Simulation summary

Crystal  Symmetry  System  Theory  Remark  Result
Sr4Pd4Au4As4BiSb3  I4mm  -  r2SCAN+SOC  doubtful: it includes the strain energy of another functional's geometry  mixing enthalpy with respect to P4/nmm SrPdAuAsSb and P4/nmm SrPdAuAsBi -3.572 meV per atom
Rb3NiO2  -  film, in (100) orientation,, about 9 Å thick, with K for the outermost Rb  r²SCAN  -  work function φ 1.98 eV
hexagonal Mg3Pt3Zn2  P63/mcm  -  HSE06  -  DOS near E_F (about ±0.4 eV) 0.291 states/eV per atom
Cu4ZrS4  I-42m  -  r²SCAN  -  formation energy per atom -0.72 eV/atom
rhombohedral NaLi2BiBr6  R3  neutral Bi self-interstitial (Bi_i), 40-atom cell, from the pure elements  HSE06  doubtful: it includes the strain energy of another functional's geometry  defect formation enthalpy ΔH_f 2.81 eV
Al2BP3  -  film, in (100) orientation,, about 7 Å thick (on the ordered crystal's own axes)  r²SCAN  -  CBM depth below vacuum 4.67 eV
hexagonal Zr2Ga  P63/mmc  (10-10) facet, 8.3 Å film  PBEsol  -  work function φ 3.87 eV
tetragonal Pd8Al  I4/mmm  (001) facet, 7.7 Å film  MEAM (force field)  -  surface formation energy 1.75 J/m²
Sc3PtGa5  P-62m  neutral Pt-on-Sc antisite, 27-atom cell  r²SCAN  -  DOS near E_F (about ±0.4 eV) 0.349 states/eV per atom
CsB3H3  Fm-3m  neutral Cs vacancy, 28-atom cell, from the pure elements  PBEsol  -  defect formation enthalpy ΔH_f 4.29 eV
orthorhombic VPd2  Immm  (100) facet, 6.7 Å film  r²SCAN  doubtful  net magnetization 0.48 μB/atom
1T-HfTe2  -  Zn substituting for Hf (Zn_Hf), 1 in 9  HSE06  -  DOS near E_F (about ±0.4 eV) 0.251 states/eV per atom